Computed values

[PBEsol on HSE06 geometries] HfO2 (Pca21, no. 29), Al_Hf-Y_Hf pair, charge -1, spin 1/2, about C1 symmetry, nucleus: Hf with 7 O at 2.06 to 2.30 Å, 3.58 Å from the atom with the most spin (remark: this charge is never the stable one; the electron may be partly the host's own; the isotropic part lacks core polarization): isotropic hyperfine coupling constant of ¹⁷⁷Hf = -5.30 MHz, ¹⁷⁷Hf anisotropic hyperfine parameter b (A∥ = a + 2b) = 0.35 MHz